Task: estimate the r²SCAN on HSE06 geometries result for Y incorporated on the Hf sublattice neighboring Ta incorporated on the Hf sublattice in monoclinic hafnium oxide [P21/c] (charge -1, spin 1/2, about C1 symmetry, nucleus: Hf with 7 O at 2.06 to 2.25 Å, 3.43 Å from the atom with the most spin).
Answer: atomic spin population (Voronoi partitioning) 0.012 electrons

Task: estimate the hybrid DFT (HSE06) result for Re on Si's site in 4H-SiC [P63mc] (4H polytype, charge 0, spin 1/2, on the hexagonal site of Si, about Cs symmetry, nucleus: Re with 4 C at 2.00 to 2.01 Å, part of the defect and with the most spin) (remark: a mean over unlike nuclei or directions).
Answer: atomic spin population (Voronoi partitioning) 0.738 electrons, net s-electron spin within the atom's projector augmented-wave sphere 0.010 electrons and d-projected spin magnetization within the atom's PAW sphere 0.738 electrons